formula; symmetry; method; remark; result; experiment
tetragonal NaCaBN2; I-4m2; DFT (r2SCAN); -; "density 1.92 g/cm³; energy above competing phases 65 meV/atom; cohesive energy 4.81 eV/atom"; -
La3BiO6; R-3; hybrid DFT (HSE06); without LO-TO splitting; highest zone-center phonon frequency 524 cm-1; -
tetragonal CuGa2AsSe2; I-4m2; HSE06+D3; -; calculated band gap 1.04 eV; -
monoclinic CsGaP; C2/m; HSEsol; -; formation energy -0.45 eV/atom; -
Ga9As8N; P1; hybrid DFT (HSE06); -; calculated band gap 0.68 eV; -
orthorhombic CaZrO3; Pnma; an optimally tuned hybrid with spin-orbit coupling; -; calculated band gap 6.37 eV; -
Sr3Ag4Sn4; Immm; r2SCAN+rVV10; -; net magnetic moment 0.00 μB/atom; -
ScInS3; Cmc21; DFT (r2SCAN); -; formation energy -1.44 eV/atom; -
tetragonal tricadmium silicate; P4/nmm; DFT (r2SCAN); without LO-TO splitting; highest zone-center phonon frequency 952 cm-1; -
orthorhombic strontium zinc oxide (101); Pnma; r2SCAN+rVV10; -; ionization energy 4.28 eV; -
2H-tantalum disulfide; P6_3/mmc; r2SCAN+D4; -; "density 6.85 g/cm³; energy above competing phases -15 meV/atom; states at Fermi level 0.55 per eV per atom"; density = 6.86 g/cm³ (hexagonal)
tetragonal CuIn2AsTe2; I-4m2; the study of doping limits (r2SCAN, against HSE06's band edges); -; "n-type doping limit below the conduction-band bottom -0.27 eV; p-type doping limit above the valence-band top -0.03 eV; higher doping limit -0.03 eV"; -